formula, case, functional, remark, net Bader charge of the aluminum atom in the ground state [e], "Bader charge on Al in the core-hole state, including the charge of the hole [e]"
non-crystalline Al2O3 carrying 7.2 fluorine atoms per nm² of surface, "surface Al atom (bonded to F and 2 O, and to Cl of the adsorbate; 1.0 Å below the adsorbate-free surface's top heavy atom) beside intact adsorbed TaCl5, coverage 0.90 per nm²", r2SCAN on r2SCAN+rVV10 geometries, "one small patch, and a learned potential made the glass; the surface is metastable, as it has a lower form; a bond of the surface opens", 2.47, 2.90